DFT results

When ThB₄ (P4/mbm, tetragonal) (start: r²SCAN) is calculated with G₀W₀@r2SCAN, the τ_e at 2 eV (G₀W₀) is 10.7 fs, the electron λ_inel (2 eV, G₀W₀) is 3.1 nm, the τ_h at 2 eV (G₀W₀) is 11.5 fs, the G0W0 hole inelastic mean free path at 2 eV is 3.5 nm and the electron λ_inel (5 eV, G₀W₀) is 0.6 nm.
When a TaMo₂Si₆(110) slab (I4/mmm, tetragonal) is calculated with DFT (r2SCAN), the work function Φ is 4.1 eV.